{"compound": "C13H10ClNO", "space_group": "P21", "method": "r2SCAN+rVV10", "number of 2p electrons per nitrogen atom in filled states": 3.8, "occupied N 2p band centre relative to the VBM [eV]": -5.49, "number of 3p electrons per chlorine atom in filled states": 5.1, "occupied Cl 3p band centre relative to the VBM [eV]": -3.09}
{"compound": "LaMg₂Ga₆", "space_group": "P6/mmm", "method": "r²SCAN", "number of 5d electrons per lanthanum atom in filled states": 2.2, "centroid of the occupied La 5d PDOS (E_F = 0) [eV]": -2.39, "number of 4f electrons per lanthanum atom in filled states": 0.1, "centroid of the occupied La 4f PDOS (E_F = 0) [eV]": -1.81, "number of 4s electrons per gallium atom in filled states": 1.0, "centroid of the occupied Ga 4s PDOS (E_F = 0) [eV]": -7.04}
{"compound": "YZrGa₄", "space_group": "I4̄m2", "method": "r²SCAN", "number of 4d electrons per yttrium atom in filled states": 2.1, "centroid of the occupied Y 4d PDOS (E_F = 0) [eV]": -2.27, "number of 4d electrons per zirconium atom in filled states": 3.0, "centroid of the occupied Zr 4d PDOS (E_F = 0) [eV]": -1.68, "number of 4s electrons per gallium atom in filled states": 0.9, "centroid of the occupied Ga 4s PDOS (E_F = 0) [eV]": -7.62}
{"compound": "Mg₁₄NiCoO₁₆", "space_group": "P4/mmm", "method": "r2SCAN+U", "number of 3d electrons per nickel atom in filled states": 8.2, "occupied Ni 3d band centre relative to the VBM [eV]": -2.82, "number of 3d electrons per cobalt atom in filled states": 7.2, "occupied Co 3d band centre relative to the VBM [eV]": -2.37, "number of 2p electrons per oxygen atom in filled states": 5.5, "occupied O 2p band centre relative to the VBM [eV]": -2.74}
{"compound": "LaMg₂GaSi", "space_group": "I4mm", "method": "r²SCAN", "number of 5d electrons per lanthanum atom in filled states": 2.3, "centroid of the occupied La 5d PDOS (E_F = 0) [eV]": -2.12, "number of 4f electrons per lanthanum atom in filled states": 0.1, "centroid of the occupied La 4f PDOS (E_F = 0) [eV]": -1.57, "number of 4s electrons per gallium atom in filled states": 1.3, "centroid of the occupied Ga 4s PDOS (E_F = 0) [eV]": -6.66}
{"compound": "Sc₆Ir₅Ge", "space_group": "Immm", "method": "r²SCAN", "number of 4p electrons per germanium atom in filled states": 3.2, "centroid of the occupied Ge 4p PDOS (E_F = 0) [eV]": -3.42}
{"compound": "Y6As3TeS2", "space_group": "C2/m", "method": "r²SCAN", "number of 4d electrons per yttrium atom in filled states": 2.1, "number of 4s electrons per arsenic atom in filled states": 1.5, "centroid of the occupied As 4s PDOS (E_F = 0) [eV]": -11.46, "number of 4p electrons per arsenic atom in filled states": 3.9, "centroid of the occupied As 4p PDOS (E_F = 0) [eV]": -3.34, "number of 5s electrons per tellurium atom in filled states": 1.6}
{"compound": "Tl₃MnCr₂S₆", "space_group": "C2/m", "method": "r²SCAN", "number of 6s electrons per thallium atom in filled states": 1.8, "centroid of the occupied Tl 6s PDOS (E_F = 0) [eV]": -5.27, "number of 6p electrons per thallium atom in filled states": 1.0, "number of 3d electrons per manganese atom in filled states": 5.2, "centroid of the occupied Mn 3d PDOS (E_F = 0) [eV]": -3.51, "number of 3d electrons per chromium atom in filled states": 4.7}
{"compound": "SrLaCuSi₃", "space_group": "Fmmm", "method": "r²SCAN", "number of 3p electrons per silicon atom in filled states": 3.2, "centroid of the occupied Si 3p PDOS (E_F = 0) [eV]": -2.86}
{"compound": "RbMgAlS₃", "space_group": "Cmcm", "method": "r²SCAN", "number of 4p electrons per rubidium atom in filled states": 6.0, "occupied Rb 4p band centre relative to the VBM [eV]": -10.26, "number of 3p electrons per aluminum atom in filled states": 1.7, "number of 3p electrons per sulfur atom in filled states": 5.1, "occupied S 3p band centre relative to the VBM [eV]": -1.82}
{"compound": "C20H23N3O6S2", "space_group": "P1", "method": "r2SCAN+rVV10", "number of 2p electrons per carbon atom in filled states": 2.8, "occupied C 2p band centre relative to the VBM [eV]": -5.91, "number of 1s electrons per hydrogen atom in filled states": 0.6, "occupied H 1s band centre relative to the VBM [eV]": -6.70, "number of 2p electrons per oxygen atom in filled states": 4.7, "occupied O 2p band centre relative to the VBM [eV]": -4.46}
{"compound": "Hf₂Ti₃Sn", "space_group": "Fmmm", "method": "r²SCAN", "number of 5p electrons per tin atom in filled states": 3.2, "centroid of the occupied Sn 5p PDOS (E_F = 0) [eV]": -3.23}
{"compound": "Ba₅ScTi₄O₁₅", "space_group": "Cm", "method": "r²SCAN", "number of 5p electrons per barium atom in filled states": 5.9, "centroid of the occupied Ba 5p PDOS (E_F = 0) [eV]": -10.07, "number of 3d electrons per scandium atom in filled states": 1.3, "centroid of the occupied Sc 3d PDOS (E_F = 0) [eV]": -2.18, "number of 3d electrons per titanium atom in filled states": 2.0, "centroid of the occupied Ti 3d PDOS (E_F = 0) [eV]": -2.75}
{"compound": "Ca₂VPt₄Ge₃", "space_group": "P4̄m2", "method": "r²SCAN", "number of 3d electrons per vanadium atom in filled states": 3.9, "centroid of the occupied V 3d PDOS (E_F = 0) [eV]": -1.85, "number of 5d electrons per platinum atom in filled states": 9.0, "centroid of the occupied Pt 5d PDOS (E_F = 0) [eV]": -4.06, "number of 4s electrons per germanium atom in filled states": 1.5, "centroid of the occupied Ge 4s PDOS (E_F = 0) [eV]": -9.38}
{"compound": "C₁₇H₁₉IN₂O", "space_group": "P1̄", "method": "r2SCAN+rVV10", "number of 2p electrons per carbon atom in filled states": 2.8, "occupied C 2p band centre relative to the VBM [eV]": -5.38, "number of 1s electrons per hydrogen atom in filled states": 0.7, "occupied H 1s band centre relative to the VBM [eV]": -5.83, "number of 2p electrons per oxygen atom in filled states": 4.6, "occupied O 2p band centre relative to the VBM [eV]": -3.57}
{"compound": "Ta₃MoSeS₇", "space_group": "R3m", "method": "r2SCAN+rVV10", "number of 5d electrons per tantalum atom in filled states": 3.8, "number of 4d electrons per molybdenum atom in filled states": 5.2, "centroid of the occupied Mo 4d PDOS (E_F = 0) [eV]": -3.05, "number of 4p electrons per selenium atom in filled states": 4.2, "centroid of the occupied Se 4p PDOS (E_F = 0) [eV]": -3.39, "number of 3p electrons per sulfur atom in filled states": 4.4}